First-principles data

r²SCAN predicts that LuScTi4Co6 (I4/mmm) (pressure: 7.5 GPa) has a lowest q = 0 optical phonon frequency ν_opt (minus sign if imaginary) of 100.0 cm⁻¹.